Simulation summary

| Formula | System | Method | Remark | Electron affinity [eV] |
|---|---|---|---|---|
| W3S4Se2 | sheet | hybrid DFT (HSE06) | doubtful | 3.21 |